Computed values

Q: What does r²SCAN+rVV10 give for acetylacetone (enol) adsorbed on amorphous Al2O3 with 7.2 F per nm² (coverage 0.90 per nm², intact) (remark: one small patch, and a learned potential made the glass; the surface is metastable, as it has a lower form)?
A: The E_def(surface) is 1.22 eV, the adsorbate deformation energy is 1.07 eV, the adsorbate-slab interaction energy, excluding deformation energies is -4.25 eV and the E_ads,nl (nonlocal dispersion part of the adsorption energy) is -0.38 eV.

Task: estimate the r²SCAN+rVV10 result for H2S on Ge(100)-(2×1) with each dimer atom capped by a single H (molecular adsorbate, areal density 0.78 nm⁻²).
Answer: E_def(surface) 0.01 eV, adsorbate deformation energy 0.00 eV, adsorbate-slab interaction energy, excluding deformation energies -0.23 eV, E_ads,nl (nonlocal dispersion part of the adsorption energy) -0.15 eV, ΔZPE of adsorption 0.04 eV and maximum adsorbate vibrational wavenumber (harmonic approximation) 2680 cm⁻¹

Task: estimate the r²SCAN+rVV10 result for AlMe2(OiPr) adsorbed on α-quartz SiO2(0001) with 9.7 geminal silanols per nm² (molecular adsorbate, areal density 0.70 nm⁻²).
Answer: E_def(surface) 0.58 eV, adsorbate deformation energy 0.51 eV, adsorbate-slab interaction energy, excluding deformation energies -2.66 eV and E_ads,nl (nonlocal dispersion part of the adsorption energy) -0.41 eV

Q: What does r²SCAN+rVV10 give for tricarbonyl(1,3-cyclohexadiene)ruthenium adsorbed on amorphous HfO2 with 6.7 OH per nm² (coverage 0.84 per nm², intact) (remark: one small patch, and a learned potential made the glass)?
A: The E_def(surface) is 0.03 eV, the adsorbate deformation energy is 0.03 eV, the adsorbate-slab interaction energy, excluding deformation energies is -1.11 eV and the E_ads,nl (nonlocal dispersion part of the adsorption energy) is -0.71 eV.

Q: What does r²SCAN+rVV10 give for the HCl adsorption complex on clean Cu(100) (molecular adsorbate, areal density 0.99 nm⁻²) (remark: at best metastable, as a reacted form is lower in r2SCAN+rVV10)?
A: The E_def(surface) is 0.01 eV, the adsorbate deformation energy is 0.01 eV, the adsorbate-slab interaction energy, excluding deformation energies is -0.32 eV, the E_ads,nl (nonlocal dispersion part of the adsorption energy) is -0.14 eV, the ΔZPE of adsorption is 0.01 eV and the maximum adsorbate vibrational wavenumber (harmonic approximation) is 2653 cm⁻¹.

Q: What does r²SCAN+rVV10 give for SiH3(NEt2) adsorbed on bare Mo(110) (coverage 0.89 per nm², intact) (remark: at best metastable, as a reacted form is lower in r2SCAN+rVV10)?
A: The E_def(surface) is 0.18 eV, the adsorbate deformation energy is 2.17 eV, the adsorbate-slab interaction energy, excluding deformation energies is -5.75 eV and the E_ads,nl (nonlocal dispersion part of the adsorption energy) is -0.69 eV.

Q: What does r²SCAN+rVV10 give for HfI4 adsorbed on the hydroxylated anatase TiO2 (001) surface (4.7 terminal OH nm⁻²) (molecular adsorbate, areal density 0.78 nm⁻²) (remark: the real surface's reconstruction is left out)?
A: The E_def(surface) is 3.52 eV, the adsorbate deformation energy is 2.48 eV, the adsorbate-slab interaction energy, excluding deformation energies is -7.60 eV, the E_ads,nl (nonlocal dispersion part of the adsorption energy) is -0.86 eV, the ΔZPE of adsorption is 0.02 eV and the maximum adsorbate vibrational wavenumber (harmonic approximation) is 182 cm⁻¹.

Task: estimate the r²SCAN+rVV10 result for adsorbed CF4 on 4H-SiC(0001):OH with every surface Si site bearing one OH (molecular adsorbate, areal density 1.02 nm⁻²) (remark: an idealized termination).
Answer: E_def(surface) 0.00 eV, adsorbate deformation energy 0.00 eV, adsorbate-slab interaction energy, excluding deformation energies -0.23 eV, E_ads,nl (nonlocal dispersion part of the adsorption energy) -0.15 eV, ΔZPE of adsorption 0.01 eV and maximum adsorbate vibrational wavenumber (harmonic approximation) 1239 cm⁻¹